Simulation summary

MACE-MPA-0 (machine-learned potential) predicts that a Ga dopant on a Mg site in beryllium magnesium oxide (Be3MgO4) (No. 121) (1 in 8) has a substitutional energy of 1.8 eV.
vdW-DF-cx predicts that a W dopant on a Zr site in zirconium titanium silicide (ZrTi3Si4) (No. 6) (1 in 4) (remark: doubtful: it includes the strain energy of another functional's geometry) has a substitutional energy of 1.9 eV.
PBE+D3(BJ) gives an As dopant on a Bi site (site 6 of 6) in Ga-Al-Bi compound GaAlBi2 (No. 1) (1 in 12) (remark: doubtful: it includes the strain energy of another functional's geometry) a substitutional energy of -0.8 eV.
r2SCAN gives a Zn dopant on a Li site (9-fold site) in hexagonal trilithium phosphide (under +2% of biaxial strain in the (0001) plane, 1 in 54) (remark: doubtful: it includes the strain energy of another functional's geometry) a substitutional energy of 1.3 eV.
PBEsol predicts that a B dopant on a C site (next to 6 W) in C2 N2 Ti1 W3 (No. 156) (1 in 8) has a substitutional energy of -0.3 eV.
LDA predicts that a N dopant on a C site in wurtzite carborundum (under +1.5% of biaxial strain in the (0001) plane, 1 in 18) (remark: doubtful) has a substitutional energy of -0.4 eV.
PBEsol gives a Hg dopant on a Cd site in Li-Cd-Pb compound Li2CdPb (No. 225) (1 in 8) (remark: doubtful: it includes the strain energy of another functional's geometry) a substitutional energy of -0.3 eV.
PET-OMat-S (machine-learned potential) predicts that Ga substituting for Sb in Cu2Sb (P4/nmm) (1 in 8) has a substitutional energy of 0.1 eV.